1. Zr₅Al₂C₃ in C2/m, #12, boron on the carbon site (BC) (site 1 of 2), substitution level 1/9: RPBE (remark: doubtful: it includes the strain energy of another functional's geometry) substitutional energy 1.2 eV
2. Cu₃Sn in P6₃/mmc, #194, indium on the tin site (InSn), substitution level 1/6: PW91 (remark: doubtful: it includes the strain energy of another functional's geometry) substitutional energy 0.0 eV